[DFT (PBEsol)] SrCuO6I in P-31c: density of states within about 0.4 eV of the Fermi level = 0.555 states/eV per atom, energy relative to the P312 order = -0.175 meV/atom
[BEEF-vdW] Pd3CuSn2Sb6 in R-3: density of states within about 0.4 eV of the Fermi level = 0.520 states/eV per atom
[optPBE-vdW] Mn2N in Pbcn, spins ferromagnetic: density of states within about 0.4 eV of the Fermi level = 0.837 states/eV per atom, spin polarisation near the Fermi level = 5.07 %, largest spin moment on one atom = 2.026 μB [experimental value: Mn2N (ξ-Fe2N type, Pbcn): ordered moment 1.4 μB (for Mn, 230 K, neutron diffraction)]
[DFT (PBEsol)] Ba3Cu6SiGe2 in C2/m, (001)-plane biaxial strain: +2.25%, cell clamped out of plane: density of states within about 0.4 eV of the Fermi level = 0.424 states/eV per atom, mean in-plane stress, positive in tension = 4.037 GPa